HSE predicts that TlAlTi3O8 (space group R-3m) has a theoretical lowest direct bandgap of 3.62 eV.

r2SCAN+rVV10 gives BiCdSbO6 (space group P312) a net spin moment of 0.0 μB per atom.